First-principles data

Compound; Space group; Theory; Result
LaNiCu11; C2/m; DFT-r2SCAN; "width of the photon-energy range with hyperbolic dispersion 0.00 eV; mean imaginary dielectric constant ε₂ due to interband transitions at wavelengths of 800 to 2500 nm 53"
monoclinic RaCrTeO₆; C2; DFT-r2SCAN; effective mass of electrons 16.00 m0
monoclinic Rb₃CuPd₂F₉; C2/m; r2SCAN+U; volume 15.2 Å3/atom
AgCu2TeSe; P21/m; DFT-r2SCAN; "tellurium 5p occupation number per atom 4.6; band center ε_5p − E_F of occupied Te states -3.36 eV; selenium 4p occupation number per atom 4.8; band center ε_4p − E_F of occupied Se states -3.36 eV"